- Sb₄Te₂Se in No. 164, temperature: 300: Boltzmann equation in r2SCAN+rVV10 mean relative phonon linewidth at 300 K (dispersion-corrected r2SCAN) 2.1 %, relative coherence contribution to the lattice thermal conductivity at 300 K (BTE, r2SCAN) 3.45 %